Computed values

gallium arsenide (#216), Si_Ga at the As core of the perfect 60° dislocation, Burgers vector 1/2⟨110⟩, line along ⟨110⟩, glide plane (111), core structure: glide set, with a 5/7 ring and a single period, one defect per 16.0 Å of line | DFT-r2SCAN | nearest-neighbor distance of Si at the dislocation core, charge state +1: 2.33 Å | Löwdin charge on Si at the dislocation core in charge state +1: 0.37 e | distance r from the core center, most stable site, charge state +1: 3.0 Å | percentage excess in Voronoi volume, in the pristine core, at its preferred site in charge state +1: -6.3 %